First-principles data

We ran GGA-PBEsol on v<sub>Ru</sub> (q = 0) in RuIr<sub>2</sub>Co (space group I-4m2) (32-atom cell, μ<sub>i</sub> = μ<sub>i</sub>(pure element)) (remark: doubtful: the cells may be in different spin or electronic states, so their differences needn't come from the stated change) and found that its energy of formation is 1.7 eV.

When the (100) surface of In5GaAs2Sb4 (space group C2) (6.7 Å film) is calculated with HSE, the computed bandgap energy is 0.8 eV.

We ran SOGGA11 on Ca3Mg2AgTl6Al3 (space group F222) and found that its computed bandgap energy is 0.0 eV.

We ran GGA-PBEsol on 2H-niobium disulphide and found that its electronic density of states near the Fermi level (within about 0.4 eV) is 0.726 states/eV per atom.